First-principles data

compound, system, method, remark, "Hf 4f7/2 BE (vs. E_vac of the adsorbate-free surface, one-point calibration to experiment) [eV]"
fluorine-terminated m-HfO2(001) with a bridging F density of 7.6 nm⁻², "Hf atom (bonded to 4 N, and to O and F of the surface) of intact adsorbed Hf(NMe2)4, adsorbate coverage of 0.95 per nm²", r2SCAN ΔSCF on r2SCAN+rVV10 geometries, "its lab check passed, but had no case like this; one of several forms of this termination; the surface is metastable, as it has a lower form; its calibration, in a metal, may not carry over; less sure for a transition metal in a compound", 21.58